fluorinated (010)-oriented beta-phase Ga2O3, fluorine areal density 11.6×10¹⁴ cm⁻², reaction Ga* + F* + iPrOH(g) → Ga(OiPr)* + HF(g) at a top Ga atom (originally bonded to 3 F and 2 O), 1.37 nm^2 surface supercell / ωB97M-V//r²SCAN+rVV10 (remark: not checked against measurements; the surface is metastable, as it has a lower form) / energy of reaction for ligand uptake: -0.54 eV
amorphous AlF3 model, reaction AlI2* + F* + SiI4(g) → AlI3* + SiFI3(g) at a top Al atom (originally bonded to 5 F), 1.39 nm^2 surface supercell / r²SCAN+rVV10 (remark: not checked against measurements; a state may be metastable; one site of one small amorphous model) / energy of reaction for ligand uptake: 1.02 eV
bare α-Al2O3(0001), reaction Al(CH3COO)2* + CH3COOH(g) → Al(CH3COO)3* + H* (on O) at a top Al atom (originally bonded to 3 O), 1.37 nm² cell / rev-vdW-DF2//r²SCAN+rVV10 (remark: not checked against measurements; a state may be metastable) / energy of reaction for ligand uptake: -2.30 eV
(100) surface of HfF4, reaction HfBr2* + F* + HBr(g) → HfBr3* + HF(g) at a top Hf atom (originally bonded to 6 F), 1.52 nm^2 surface supercell / r²SCAN+rVV10 (remark: not checked against measurements; a state may be metastable) / energy of reaction for ligand uptake: 0.66 eV
(100) surface of HfF4 with one extra HfF4 unit, reaction Hf* + F* + SiCl4(g) → HfCl* + SiFCl3(g) at the added Hf atom (originally bonded to 6 F), 1.52 nm^2 surface supercell / r²SCAN+rVV10 (remark: not checked against measurements) / energy of reaction for ligand uptake: -0.29 eV
F-covered monoclinic HfO2(-111), 18.3 F atoms/nm², reaction Hf* + F* + Al(CH3)3(g) → Hf(CH3)* + AlF(CH3)2(g) at a top Hf atom (originally bonded to already come out onto the surface, 6.3 Å from its site, and has 6 F), rebuilt surface, 1.31 nm² simulation cell / HSE06-D3(BJ)//r²SCAN+rVV10 (remark: not checked against measurements; the surface has many rebuilt forms, and lower ones may exist; the surface is metastable, as it has a lower form) / energy of reaction for ligand uptake: 0.21 eV
bare rutile TiO2(110), reaction Ti* + CH3OH(g) → Ti(OCH3)* + H* (on O) at a top Ti atom (originally bonded to 5 O), 1.15 nm² cell / ωB97M-V//r²SCAN+rVV10 (remark: not checked against measurements; sensitive to the slab's thickness) / energy of reaction for ligand uptake: -1.57 eV
InF3(01-12), reaction InBr2* + F* + SiBr4(g) → InBr3* + SiFBr3(g) at a top In atom (originally bonded to 6 F), 1.17 nm² cell / ωB97M-V//r²SCAN+rVV10 (remark: not checked against measurements; a state may be metastable) / energy of reaction for ligand uptake: -0.56 eV
clean wurtzite ZnO(10-10) surface, reaction ZnCl2(CO)* + CO(g) → ZnCl2(CO)2* at a top Zn atom (originally bonded to 3 O), 1.34 nm^2 surface supercell / HSE06-D3(BJ)//r²SCAN+rVV10 (remark: not checked against measurements; a state may be metastable) / energy of reaction for ligand uptake: -0.23 eV
(110) surface of ZnF2 with one extra ZnF2 unit, reaction Zn(hfac)* + F* + Hhfac(g) → Zn(hfac)2* + HF(g) at the added Zn atom (originally bonded to 5 F), 1.65 nm^2 surface supercell / rev-vdW-DF2//r²SCAN+rVV10 (remark: not checked against measurements) / energy of reaction for ligand uptake: -0.27 eV
(001) surface of SnF4, reaction Sn* + F* + Hhfac(g) → Sn(hfac)* + HF(g) at a top Sn atom (originally bonded to 6 F), 1.65 nm^2 surface supercell / r²SCAN+rVV10 (remark: not checked against measurements) / energy of reaction for ligand uptake: -0.04 eV
NiCl2(10-14), reaction Ni(hfac)* + Cl* + Hhfac(g) → Ni(hfac)2* + HCl(g) at a top Ni atom (originally bonded to 5 Cl), 1.44 nm² cell / RPBE//r²SCAN+rVV10 (remark: not checked against measurements; crowded by its periodic images) / energy of reaction for ligand uptake: 1.33 eV
F-covered monoclinic ZrO2(-111), 18.0 F atoms/nm², reaction Zr(acac)3* + F* + Sn(acac)2(g) → Zr(acac)4* + SnF(acac)(g) at a top Zr atom (originally bonded to already come out onto the surface, 6.4 Å from its site, and has 6 F), rebuilt surface, 1.33 nm² simulation cell / HSE06-D3(BJ)//r²SCAN+rVV10 (remark: not checked against measurements; a state may be metastable; crowded by its periodic images; includes a rearrangement of the surface; the surface has many rebuilt forms, and lower ones may exist; the surface is metastable, as it has a lower form) / energy of reaction for ligand uptake: 0.35 eV
adsorbate-free In2O3(111) (bixbyite), reaction In* + CH3OH(g) → In(OCH3)* + H* (on O) at a top In atom (originally bonded to 5 O), 1.78 nm^2 surface supercell / rev-vdW-DF2//r²SCAN+rVV10 (remark: not checked against measurements; a state may be metastable) / energy of reaction for ligand uptake: -0.51 eV